Computed values

Compound	Symmetry	Method	Volume per atom [Å³ per atom]
V7Ir	I4/mmm	r2SCAN meta-GGA	13